PBE0-D3(BJ)//ωB97X-D3(BJ) gives the ionizing electron–SO(OH)2 collision producing SO(OH) + OH⁺ + 2e in the gas phase (parent molecule: sulfurous acid) (remark: not checked against measurements) a thermochemical threshold at 0 K of 15.98 eV.